PET-OMat-S (machine-learned potential) gives Cu8Si (I4/mmm) (remark: without LO-TO splitting) a highest-frequency Γ mode without LO–TO splitting of 259 cm^-1. DFT-PBEsol predicts that a neutral Zn interstitial in monoclinic Cd<sub>5</sub>ZnS<sub>2</sub>Te<sub>4</sub> (Pm, monoclinic) (24 atoms per supercell) has a theoretical maximum gap around the Fermi energy of 0.204 eV. r2SCAN+SOC predicts that a neutral Sc antisite on the Ag site in cubic ScZrIrAg (F-43m, cubic) (supercell size: 32 atoms, reference: pure elements) has a formation energy of 0.6 eV. r2SCAN0 predicts that monoclinic In<sub>2</sub>Ga<sub>6</sub>AsSb<sub>7</sub> (Cm, monoclinic) (remark: doubtful: the k-mesh, or the interpolation on it, may be too coarse) has a theoretical maximum gap around the Fermi energy of 0.348 eV and a theoretical HOMO-LUMO gap of 0.348 eV. DFT-HSE06 predicts that monoclinic Ni<sub>6</sub>CuAgSnPb<sub>11</sub> (Pm, monoclinic) has a ΔH<sub>f</sub> of 0.1 eV/atom. r2SCAN+SOC gives a neutral Pd-on-In antisite in PdAu2In (I-4m2) (32-atom cell) a D(E) averaged from about 0.4 eV below to about 0.4 eV above E<sub>F</sub> of 0.340 states/eV per atom. DFT-r2SCAN gives triclinic Cu<sub>10</sub>In<sub>5</sub>B<sub>5</sub>Se<sub>19</sub>Br (P1, triclinic) an a of 10.21 Å, a lattice constant b of 10.27 Å and a lattice constant c of 10.34 Å. DFT-HSE06 predicts that zinc-blende BePo (F-43m, cubic) has a theoretical direct gap E<sub>g</sub>,dir of 2.542 eV and a hole conductivity effective mass (directional harmonic mean) of 0.197 m₀.